r2SCAN-D4//ωB97X-D3(BJ) gives the gas-phase dissociation SiMe3(NEtMe) → SiMe3 + NEtMe (remark: not checked against measurements) a dissociation energy at 0 K of 3.66 eV.
DFT-r2SCAN predicts that an O atom (bonded to 2 Ga and 1 Zn; 3.01 Å from the defect) at interstitial H (charge -1; as H on metal; nearest metals Ga at 1.6 Å, Zn at 2.1 Å, Ga at 3.2 Å, Zn at 3.4 Å and In at 3.7 Å) in low-density non-crystalline InGaZnO4 (mass density 4.75 g/cm³) (remark: such values missed their lab check; a learned potential made the glass; usually not the lowest form at this charge; the sign means little, as η is near 1) has a C_Q (e²qQ/h) of ¹⁷O of 3.69 MHz and an EFG asymmetry parameter η of 0.91.
RPBE//rev-vdW-DF2 predicts that CCHCHC adsorbed on Mo/Si-terminated tetragonal MoSi2(110) (remark: the same calculation in rev-vdW-DF2 missed its lab check) has a ΔE_form (ref. CH4(g) and H2(g)) of 5.61 eV.
ωB97M-V/C-PCM//B3LYP-D4 gives Si–O bond cleavage in SiH(OH)2–OSiH3 (HSQ cluster model) by H3PO4 in aqueous solution (3 further explicit waters, etchant at 1 mol/L, an alternative to the lowest path found, associative path) (remark: this method missed its lab check) a largest free energy barrier at 25 °C measured from the reactants or any preceding minimum of 76.9 kJ mol⁻¹.
PBEsol + defect scattering theory predicts that a Ti_Nb center in Nb (space group Im-3m) has a Δρ0/c in the dilute limit of 0.956 μΩ cm per at.%.
ωB97M-V//ωB97X-D3(BJ) gives gaseous RuClBr3 (name: tribromochlororuthenium) (remark: a ground state's spin is unsure) an E(anion, optimized) − E(anion, neutral geometry) of -0.96 eV.
ωB97X-D3(BJ) gives the gas-phase oxidative addition Ir(MeCp) + SiH4 → IrH(MeCp)(SiH3) a ΔS_rxn at 298 K and 1 bar of -154.5 J/(mol K) and a ΣZPE(products) − ΣZPE(reactants) of 8.9 kJ mol⁻¹.
DFT-r2SCAN gives interstitial cobalt diffusion in wurtzite AlN (path: the lowest for long-range travel within one plane, charge +1) (remark: the supercell may bias an open shell's anisotropy; not checked against measurements) a biaxial strain sensitivity of the activation energy for migration, (001) plane, tension positive of 7 meV/%, a minimum strain derivative of the migration barrier over orientations, uniaxial stress along [100] (tensile strain positive) of -10 meV/% and a maximum strain derivative of the migration barrier over orientations, uniaxial stress along [100] (tensile strain positive) of 26 meV/%.
RPBE-D3//r2SCAN+rVV10 gives HCOOH on clean Si(100)-p(2×2) with buckled dimers (coverage 0.85 per nm², intact) (remark: the same calculation in r2SCAN+rVV10 missed its lab check; at best metastable, as a reacted form is lower in r2SCAN+rVV10) an energy of adsorption, negative when adsorption is favorable of -1.08 eV.
r2SCAN-D4/SMD//B3LYP-D4 gives the aqueous cleavage of the Si-N bond of Si(NH2)2(OH)-NHSiH3 (a cluster model of silicon nitride) by acetic acid (3 further explicit waters, etchant at 1 mol/L, associative path) (remark: this method missed its lab check) a Gibbs energy of the seventh transition state relative to the separated reactants (Si-N breaks, 25 °C) of 8.5 kJ/mol and a relative free energy of the product complex (PC) at 25 °C, with the sum of the isolated reactants set to zero of -56.0 kJ mol⁻¹.
HSE06 on r2SCAN+rVV10 geometries predicts that a free-standing (100) film of 2 cation layers cut from body-centred tetragonal (P42/mnm) GaN (indexed on a 5.5 × 5.5 × 3.2 Å cell, bare) (remark: not checked against measurements; the k-mesh can miss a band edge) has a depth of the bulk conduction band minimum below the mean vacuum level of the two faces of 2.91 eV.
DFT-PBEsol gives Si substituting for Co at the coincidence interface of B20 CoSi(001) with O-terminated α-quartz SiO2(0001) (one antisite atom per 1.54 nm², matched at 8:7 surface cells, rotated by 0°, SiO2 strained by 2.9% and 1.8%) (remark: the same calculation in r2SCAN missed its lab check; an idealized interface, with no sites tried inside the SiO2; the partner has distorted; the host has moments that may be an artifact; the interface was relaxed in a higher electronic state; the conductor would break within itself first; the fracture surfaces are metastable; the bare oxygen-rich face may have a lower form) an antisite-induced change in W_sep per atom, Rice–Wang thermodynamic model, antisite on the CoSi fracture surface (negative if embrittling) of 0.00 eV.
transition-state theory on optB88-vdW//r2SCAN+rVV10 (no better than guessing on published processes) predicts that the initial uptake of MoO2Cl2 after the inhibitor acetylacetone (enol) (100 Pa; a layer with a one-molecule gap in each cell wherever it stays) on bare Mo(110) vs. monoclinic ZrO2(-111) hydroxylated to 4.5 nm⁻² bridging OH (precursor at 10 Pa) (remark: r2SCAN+rVV10 missed its lab check on sticking probabilities; first steps on ideal surfaces, not a film's selectivity; this approach missed its lab check on selectivity; uptake on Mo(110) may be too high; uptake on ZrO2 is rough) has a log10 of the uptake rate ratio of Mo(110) to ZrO2 at 250 °C of 0.0 and a log10 of the uptake rate ratio of Mo(110) to ZrO2 at 400 °C of 0.0.
DFT (LDA) gives cation-deficient wurtzite Al0.75Sc0.25N with 2.08% of cation sites vacant to compensate Zr on 6.25% of cation sites ((0001) film at +3% biaxial strain, one quasi-random Al32Sc12Zr3N48 cell, single domain) (remark: the same calculation in r2SCAN+rVV10 missed its lab check; functionals disagree widely) a d33,f along the film normal of 32.00 pm/V.
scalar-relativistic Hartree-Fock gives an isolated neutral H–Re atom pair (lowest electronic state found, head-on collision, by centre-of-mass energy) (remark: not checked against measurements; lacks spin-orbit coupling, which matters here) an internuclear separation at closest approach for E = 1 eV of 1.295 angstrom, an internuclear separation at closest approach for E = 3 eV of 1.179 angstrom, an internuclear separation at closest approach for E = 10 eV of 0.985 angstrom, an internuclear separation at closest approach for E = 30 eV of 0.773 angstrom and an internuclear separation at closest approach for E = 100 eV of 0.549 angstrom.
CCSD(T)//ωB97X-D3(BJ) gives the dissociation of AlH(NH3) into Al(NH3) and H in the gas phase (remark: not checked against measurements; a structure keeps a stray imaginary mode) a dissociation energy at 0 K of 3.09 eV.
ωB97M-V//ωB97X-D3(BJ) predicts that the dissociation of rearranged TiH2Cl⁺ into TiHCl and H⁺ in the gas phase (remark: not checked against measurements) has a dissociation energy at 0 K of 8.54 eV.
r2SCAN with HSE06 band edges gives interstitial Cu in Dy2O3 (space group Ia-3) (remark: a lower state may be missing; the carriers may be the host's own) a zero-phonon line energy E_ZPL for capture of an electron by the defect with charge +2 of 4.10 eV, an E_rel (e⁻ capture at q = +2) of 1.44 eV and a free-to-bound emission linewidth at 300 K (electron capture in charge state +2) of 0.71 eV.
HISS gives oxygen vacancy near the a-HfO2/a-Al2O3 interface (0.1 Å into the amorphous Al2O3 from interface 1, total charge +1, reaction: H in the O vacancy → the vacancy + H on a nearby anion) (remark: one path at one site in one model; not checked against measurements) a forward activation energy of 2.57 eV, a barrier height for the reverse reaction of 0.28 eV and an energy change of the reaction (products minus reactants) of 2.29 eV.
r2SCAN on r2SCAN+rVV10 geometries gives reacted SiMe3Cl (split into C3H9Si (on W) and Cl (on W)) on uncovered (110) face of tungsten (coverage 0.88 per nm²) (remark: other products may be lower) an adsorbate-modified work function of 4.12 eV.
rev-vdW-DF2 predicts that a 3-atom Co cluster on monolayer 1T-HfS2 (unreacted with the surface) (remark: the same calculation in r2SCAN+rVV10 missed its lab check; rests on an intact structure that is metastable against reacting with the surface) has an energy of the heaped or upright form less the flat-lying form of 2.06 eV.
ωB97M-V//ωB97X-D3(BJ) predicts that the gas-phase negative-ion formation process TiO + e⁻ → O + Ti⁻ (remark: not checked against measurements; unsure, as CCSD(T) disagrees) has a thermochemical reaction threshold ΔE(0 K) of 6.45 eV.
r2SCAN-D4//ωB97X-D3(BJ) predicts that the dissociative attachment process e + GeCl2Br → Br + GeCl2⁻ in the gas phase (remark: not checked against measurements) has a thermochemical reaction threshold ΔE(0 K) of 0.09 eV.
DFT-r2SCAN gives an Al_i center in macedonite (PbTiO3) a shortest Al–O bond length, q = +3 of 1.79 angstrom and a shortest Al–O bond length, q = +2 of 1.79 angstrom.